Simulation summary

[DFT (r2SCAN)] tetragonal Fe2Co [P4/mmm]: average partial charge on iron by Bader partitioning = 0.13 e, average partial charge on cobalt by Bader partitioning = -0.26 e